DFT results

1. ZrSn2Se3S3, 2D form: GGA-PBEsol formation energy -0.69 eV per atom
2. Cs6ZnSe4 (P6_3mc): rSCAN (remark: doubtful: it includes the strain energy of another functional's geometry) formation energy -1.21 eV per atom
3. PbSiCTe (R3m), sheet, 1 layer: rVV10 formation energy 0.67 eV per atom
4. ordered Si0.5Sn0.5 (P6_3/mmc): PET-OMat-S (machine-learned potential) (remark: doubtful: it relaxed to a cell whose proportions differ from the given one's by over 8%) formation energy 0.39 eV per atom
5. rhombohedral LaAlO3 (R-3c): GGA-PBE formation energy -3.24 eV per atom; vs measured: formation enthalpy = -3588 kJ/mol for La2Al2O6, or -3.7185 eV/atom (298 K)
6. AlGaB3N2P3 (Cm): GGA-PBEsol formation energy -0.39 eV per atom
7. ScTaB4 (Pmmm): GGA-PBEsol formation energy -0.95 eV per atom
8. Al6AsP2Sb3 (Pmm2): PET-OMat-S (machine-learned potential) formation energy -0.32 eV per atom